pre-reaction complex for the gas-phase abstraction reaction Ti(CH$_3$)Cl$_3$ + SiCl$_3$ → Ti(CH$_3$)Cl$_2$ + SiCl$_4$, doublet by ωB97X-D3(BJ) → entropy change from the isolated reactants at 298 K and 1 bar -166.6 J/(mol K), titanium–silicon interatomic distance for the additional bond joining the reactants 3.17 Å, Mayer bond order of the additional Ti–Si bond between the two reactants 0.18, q$_{Hirshfeld}$ (first reactant fragment) -0.03 e, net spin population on the first reactant fragment 0.23
cyclo[C(CH$_3$)N(CH$_3$)SiHN(CH$_3$)]* + * → cyclo[C(CH$_3$)N(CH$_3$)SiN(CH$_3$)]* + H* over Ni(111) by harmonic transition-state theory on RPBE//rev-vdW-DF2 (remark: the barrier may be far too high, as the top wasn't joined to the reactant; no saddle, as the path falls straight to the products) → 200 °C forward rate constant, log10(k/s⁻¹) 7.1, 300 °C forward rate constant, log10(k/s⁻¹) 7.9, 400 °C forward rate constant, log10(k/s⁻¹) 8.5, log10 k$_b$ (s⁻¹ per site, unit coverages) at 300 °C 6.0
rock-salt AlN co-doped with 16.7 at.% Be and 16.7 at.% Zr (cation basis), stress-free, one quasi-random Al32Be8Zr8N48 cell by r²SCAN+rVV10 (remark: the same calculation in HSE06 missed its lab check) → calculated band gap (counting any defect levels) 2.18 eV
nickel monosilicide in Pnma, C bound to the Ni vacancy, C next to 4 Si and 1 Ni, including the vacancy's formation, C taken from diamond, removed Ni referred to the pure element by r²SCAN+rVV10 on rescaled r²SCAN geometries (remark: not checked against measurements) → solution energy without ZPE correction 3.39 eV
C on S's site beside C on S's site across the layer in free-standing monolayer 2H-MoS2 by r²SCAN+rVV10 with spin–orbit coupling (remark: such values missed their lab check) → (−1/−2) defect level above the top of the valence band 1.93 eV, (−1/−2) defect level below the bottom of the conduction band -0.20 eV, absolute (-1/-2) transition level (vacuum level = 0) -4.19 eV
Al$_7$GaN$_8$ in Cm, substitutional Mn impurity at the Al site (Mn$_{\mathrm{Al}}$), an ordered alloy, on the 4b site with 4 N neighbours at a mean 1.89 Å by DD-RSH-CAM (remark: this method missed its lab check on levels) → zero-phonon transition energy for electron capture by the q = 0 defect 3.66 eV, relaxation energy E$_{rel}$ (electron capture, initial charge 0) 0.88 eV, avg. phonon energy (e⁻ capture at q = 0) 86 meV, lower bound on the HR factor for electron capture at charge 0 10.2, classical electron capture barrier for charge state 0 2.19 eV, photoluminescence peak energy for radiative recombination of a conduction-band electron with the defect in charge state 0 2.78 eV
reaction Al(EtCp)(CH3)2* → Al(EtCp)(CH3)* + CH3* on Al-terminated Ni2Al3(10-11) by harmonic transition-state theory on RPBE//rev-vdW-DF2 (remark: an adsorbate's ring lies on the surface, and has nearly left its metal; the saddle has no imaginary mode on a rigid slab; the saddle is mainly another motion than the bond's breaking; further bonds break past the saddle) → 200 °C forward rate constant, log10(k/s⁻¹) 10.1, 300 °C forward rate constant, log10(k/s⁻¹) 10.4, 400 °C forward rate constant, log10(k/s⁻¹) 10.7, log10 k$_b$ (s⁻¹ per site, unit coverages) at 300 °C 8.5
Mg at an Ru site in a-Ru$_{80}$P$_{20}$, mean over sites by PBEsol on r²SCAN geometries (remark: not checked against measurements; a learned potential made the glass) → formation energy of the substitutional atom, bulk Mg and Ru references -0.18 eV
O-vacancy defect near the interface of an amorphous ZrO$_2$ film on amorphous Al$_2$O$_3$, 1.8 Å into the amorphous ZrO2 from interface 1 by r2SCAN meta-GGA (remark: one site in one model; the glass itself may hold the carrier; the same calculation in HSE06 missed its lab check) → thermodynamic charge-state transition energy (+1/0) measured from the valence band top of amorphous ZrO$_2$ 3.79 eV
aluminum nitride, substitutional Ta impurity at the Al site (Ta$_{\mathrm{Al}}$), charge +1, spin 1/2, about Cs symmetry, nucleus: Al with 4 N at 1.87 to 1.89 Å, 3.22 Å from the atom with the most spin, mean of 2 alike by PBEsol on HSE06 geometries → aluminum-27 nuclear quadrupole coupling eQV_zz/h -3.02 MHz, ∫(ρ↑ − ρ↓) dV over the atom's Voronoi cell 0.011 electrons
O-vacancy–2H complex near the interface of an amorphous HfO$_2$ overlayer on monolayer MoS$_2$, 1.1 Å into the amorphous HfO2 from interface 1 by HISS (remark: one site in one model; the defect moves or rebonds away from this site; a lower structure may be missing; the passivant doesn't stay bonded at the defect; not checked against measurements) → ΔE of passivation with a H$_2$ molecular reference at E$_F$ = E$_{midgap}$(1L MoS$_2$), negative = exothermic -2.12 eV
a-In–Ga–Zn–O with cation ratio In:Ga:Zn = 3:1:1, Ga atom (bonded to 4 O; 3.63 Å from the defect) at interstitial H (charge -1; as a hydroxyl; nearest metals Ga at 2.4 Å, Zn at 2.5 Å, In at 2.6 Å, In at 2.8 Å and In at 2.9 Å) by LAK on r²SCAN geometries (remark: such values missed their lab check; a learned potential made the glass; it may ionize in a larger cell; metals trap two of the electrons, and in HSE06 such forms are almost never as stable as charge +1; includes a lasting rearrangement of the glass) → C_Q (e²qQ/h) of ⁷¹Ga -21.0 MHz
(Y + P)-doped rutile TiO$_2$ (16-f.u. cell, Ti sites substituted with 1 Y and 1 P), lowest arrangement found, stress-free, space group P1, the ideal rutile cell's axes a ≤ b by DFT-LDA (remark: not checked against measurements; the rutile cell can't hold a distortion that may lower it; undoped rutile TiO2 comes out much too soft; includes local shifts around the defects) → average Ti polar off-centering along a 0.001 Å, avg. Ti polar shift ∥ b 0.019 Å, mean Ti polar displacement along the c axis 0.042 Å
Nb4N3 in I4/mmm, dissolved Si, rich limits set by the pure elements or spontaneous vacancies, ignoring other compounds by PBEsol on r²SCAN geometries (remark: the same calculation in r2SCAN missed its lab check) → equilibrium activation energy Q for diffusion via Nb vacancies in the Nb-rich limit, measured from its lowest-energy site 5.71 eV, Q (V_Nb mechanism, equilibrium, N-rich, from the most stable site) 3.54 eV
c-boron nitride, F–vacancy complex (F$_{\mathrm{N}}$–v$_{\mathrm{N}}$), in the lowest form on its migration path by r2SCAN meta-GGA (remark: the pair may not be bound; a rival form or path lies close; not checked against measurements) → charge-state +3 relaxation volume, Fermi level pinned to the valence band edge 3.9 Å³, relaxation volume at charge +3, Fermi level at the bottom of the conduction band 5.5 Å³
hydroxylated wurtzite ZnO(0001) with 5.6 bridging OH per nm², etch step *Zn + *OH + HF(g) + HF(g) → *Zn-F + HF(g) + H2O(g) (HF turning OH into H2O, with a second HF as the proton's relay), 1.08 nm² cell by RPBE//r²SCAN+rVV10 (remark: not checked against measurements; a higher saddle may lie on the way; the polar slab has an unscreened field; the saddle covers only a later part of the step) → activation energy barrier with the start of the path taken as zero 0.16 eV, relative TS energy (separated reactants = 0) -1.60 eV, overall energy barrier (largest increase from any state to a subsequent one, including desorption) 1.27 eV
iridium dioxide in P4$_2$/mnm, brittle cleavage parallel to the (110) crystallographic plane, rutile-type structure, cut between atomic planes 0.74 Å apart, with O outermost on both sides by r2SCAN meta-GGA (remark: may be of another magnetic state) → traction at a rigid opening displacement of 1.05 Å 16.3 GPa, traction at a rigid opening displacement of 1.4 Å 9.09 GPa, traction at a rigid opening displacement of 1.9 Å 3.84 GPa, traction at a rigid opening displacement of 2.6 Å 1.18 GPa, traction at a rigid opening displacement of 3.6 Å 0.30 GPa
breaking of the silicon-silicon bond in SiF$_3$-SiH(SiH$_3$)$_2$ (a molecular model of silicon) by the F⁻ ion in water, 3 further explicit waters, etchant at 1 mol/L, associative path by PBE0-D3(BJ)/SMD//B3LYP-D4 (remark: this method missed its lab check) → ΔG‡ at 25 °C (maximum rise in G from the reactants or any prior minimum) 58.1 kJ mol⁻¹, log10 k (Eyring, per bond, k in s⁻¹, 25 °C, 1 M etchant) 2.6
aqueous cleavage of the Si-Si bond of SiH(OSiH3)(SiH3)-SiH3 (a cluster model of silicon's native oxide) by water (helped by H3PO4), 3 further explicit waters, etchant at 1 mol/L, associative path by r²SCAN-D4/SMD//B3LYP-D4 (remark: this method missed its lab check) → ΔG‡ at 25 °C (maximum rise in G from the reactants or any prior minimum) 120.4 kJ mol⁻¹, log10 k (Eyring, per bond, k in s⁻¹, 25 °C, 1 M etchant) -8.3
ruthenium monosilicide in Pm$\bar{3}$m, vacancy-assisted Cd migration, on Si's site, paired with a vacancy of Si by r2SCAN meta-GGA → Q$_{Bader}$(Cd), lowest-energy state 0.36 e, μ(Cd) in the lowest-energy state 0 μ_B, defect relaxation volume in the ground state 1.5 Å³, minimum Cd-Ru distance in the ground state 2.61 Å, minimum Cd-Si distance in the ground state 2.91 Å
H interstitial in amorphous In-W-O (In:W = 5:1), 165-atom sample no. 6, Fermi level at the conduction band minimum, against ½H2 by HSE06 hybrid DFT (remark: a learned potential made the glass; the activation energy is too high, to judge by measurements on In-Ga-Zn oxides) → combined formation (lowest) and long-range migration energy, E$_f$ + E$_b$, in the +1 charge state 0.56 eV
p(2×2) asymmetric-dimer model of clean Si(100), one impact of a neutral 25 eV Ar atom, incident at 75° from the normal, on a line that passes 1.56 Å from Si at the top and 1.55 Å from Si 0.7 Å below the top, slab at 0 K, depths below the host's highest atom, negative above it by r²SCAN molecular dynamics (remark: one trajectory, not a mean) → shortest projectile–atom distance in the 1.2 fs snapshot 3.85 Å, shortest projectile–atom distance in the 7.1 fs snapshot 3.78 Å, shortest projectile–atom distance in the 13 fs snapshot 3.83 Å, shortest projectile–atom distance in the 18.9 fs snapshot 3.98 Å, shortest projectile–atom distance in the 24.8 fs snapshot 4.00 Å, shortest projectile–atom distance in the 30.7 fs snapshot 3.41 Å
sphalerite (zinc sulphide), substitutional Ge impurity at the S site (Ge$_{\mathrm{S}}$) by DD-RSH-CAM → (+1/0) defect level above the top of the valence band 1.79 eV, donor ionization energy (+1/0) 2.31 eV, acceptor ionization energy (0/−1) 2.51 eV, (0/−1) defect level below the bottom of the conduction band 1.59 eV, (−1/−2) defect level above the top of the valence band 3.24 eV, (−1/−2) defect level below the bottom of the conduction band 0.85 eV
amorphous ternary oxide containing gallium and zinc in a mole ratio of 2 to 1, Zn atom (neighbours O at 1.85, 1.93, 2.05 and 2.09 Å; nearest metal Ga at 2.68 Å), defect-free, quenched sample 8 by r²SCAN ΔSCF (remark: not checked against measurements; a learned potential made the glass) → XPS chemical shift ΔE$_b$ of the Zn 2p level relative to its mean in the defect-free film -0.18 eV